* a free-standing (110) film of 10 cation layers cut from rock salt (Fm-3m) MgO, 2×2 cell, with 7 H2O taken up on each face per 50 Å² cell: r2SCAN+rVV10 (remark: not checked against measurements) surface stress along the cell's 5.92 Å edge (positive if tensile) -3.06 N/m, surface stress perpendicular to the cell's 5.92 Å edge (positive if tensile) -2.54 N/m, magnitude of the shear surface stress along the cell's 5.92 Å edge 0.08 N/m